r2SCAN meta-GGA gives a (100) thin film of PdCuGa (thickness ~8 Å, Ag replacing the outermost Cu atoms) (remark: doubtful) an electronic density of states near the Fermi level (within about 0.2 eV) of 0.438 states/eV per atom.

BLYP gives the (001) surface plane of OsGa2 [Fddd] (d_slab = 10.9 Å) a WF of 4.07 eV.

DFT (PBEsol) predicts that Cd(In) in InAu5Sb2 [P21/m] (1/4 substitution) has an electronic density of states near the Fermi level (within about 0.4 eV) of 0.357 states/eV per atom.

PBEsol+DMFT predicts that Ru(Li) in Li2O [Fm-3m] (1/32 substitution) has a largest long-lived d-shell local moment in the paramagnetic state of 2.682 Bohr magnetons and a largest instantaneous d-electron local moment of 2.741 Bohr magnetons.